At the HSE06 on r2SCAN+rVV10 geometries level, zb-Al0.83Sc0.17N:Y with Y on 2.08% of cation sites (zero external stress, random alloy modelled by one Al39Sc8YN48 SQS) (remark: not checked against measurements) shows an energy relative to the wurtzite-type (B4) structure of 80.6 meV per formula unit. According to PBEsol on rescaled r2SCAN geometries, a free-standing 1.16 nm thick (100) film of Ta (Im-3m) (thickness 7 ML, temperature 300 K, current direction [011]) (remark: not checked against measurements) has a ballistic conductance per width G/W at -0.2 eV relative to the Fermi level of 17.8 G₀/nm, a ballistic conductance per width G/W at -0.1 eV relative to the Fermi level of 16.8 G₀/nm, a ballistic conductance per width G/W at +0.1 eV relative to the Fermi level of 14.5 G₀/nm and a ballistic conductance per width G/W at +0.2 eV relative to the Fermi level of 12.2 G₀/nm.